Computed values

| Formula | System | Functional | Remark | Result |
|---|---|---|---|---|
| a-Si:H supercell of composition H12Si108 (hydrogen atomic fraction 10%) | one HF molecule, at the bottleneck of one cell, 11-membered Si ring, centered 1.46 Å from the nearest atom of the unperturbed glass, shortest contact H–H 1.22 Å | r2SCAN+rVV10 | not checked against measurements; a learned potential made the glass; for the intact gas, which may also react with the glass; a lower path may be missing | permeation energy barrier ΔE_perm (top of the easiest pathway through the glass, with the free gas as zero) 1.06 eV; diffusion barrier (highest point on the lowest-barrier path through the glass, relative to the lowest-energy site) 1.31 eV; ΔZPE (permeation barrier) 0.04 eV |
| gaseous RuS | name: ruthenium monosulfide | r2SCAN-D4//ωB97X-D3(BJ) | not checked against measurements | vertical ionization energy 8.39 eV; vertical electron affinity 1.58 eV; adiabatic electron affinity (AEA) 1.60 eV; first VDE of the corresponding monoanion 1.60 eV |
| elementary step Al(C2H5)3Cl* → Al(C2H5)3* + Cl* at the Al/Ni-terminated (110) surface of NiAl | - | optB88-vdW//rev-vdW-DF2 | the same calculation in rev-vdW-DF2 missed its lab check; only an estimate, as no saddle converged | intrinsic activation energy of the surface step, from the adsorbed reactant 0.44 eV |
| intermediate in the aqueous cleavage of the Ga-O bond of Ga(OH)2(H2O)-OSn(OH)3 (a cluster model of an oxide of In, Ga, Zn or Sn, such as IGZO or ITO) by F⁻ | 3 further explicit waters, etchant at 1 mol/L, a path on which the metal first binds the new group; at this point: with the bond whole and a new group other than water on the metal | B3LYP-D4/C-PCM | - | length of the Ga–O bond to the leaving group 1.939 Å; gallium–fluorine distance in the new bond 1.921 Å; angle between the newly bound group and the leaving group at the reaction center 90 degrees |